SiC (F-43m), in uniaxial strain normal to (110), lateral lattice held by HSE06 on r2SCAN geometries (remark: not checked against measurements) -> ideal strength under uniaxial strain (estimated at the r2SCAN peak strain) 60.5 GPa